Calculated properties

compound, system, theory, remark, PDOS of cation plane 7 at the Fermi level [per eV per cation], PDOS of cation plane 8 at the Fermi level [per eV per cation]
orthorhombic (Pca2_1) HfO2(001) ferroelectric capacitor with Ti-terminated TiN(111) electrodes at zero bias, "8 cation planes thick, rock-salt TiN strained to fit the film, abrupt single-domain model, polarization counted from cubic fluorite, with 1/2 O removed and 1/2 N added for each outermost cation at its top interface, polarized away from the top interface, planes counted from the interface that the polarization points away from", r²SCAN+rVV10, not checked against measurements, 0.017, 0.30